DFT results

Ti2RuSi (titanium ruthenium silicide) (Cmcm, #63); r²SCAN; net spin moment 0.00 Bohr magnetons per atom
AgRuO(PO4) (C2/c, #15); r²SCAN+rVV10; net spin moment 0.00 Bohr magnetons per atom
InCr2W2O3F9 (R32, #155); r²SCAN+U; net spin moment 0.00 Bohr magnetons per atom
CrNbO5 (chromium niobium oxide) (P4/n, #85); r²SCAN+U+rVV10; net spin moment 0.14 Bohr magnetons per atom
GeSe3S (Ama2, #40); r²SCAN; net spin moment 0.00 Bohr magnetons per atom
Cu2Ge2Te3 (C2221, #20); r²SCAN+rVV10; net spin moment 0.00 Bohr magnetons per atom
MgInGaO4 (magnesium indium gallium oxide) (R3m, #160); r²SCAN; net spin moment 0.00 Bohr magnetons per atom
LiV4O4F (I4/m, #87); r²SCAN+U; net spin moment 0.00 Bohr magnetons per atom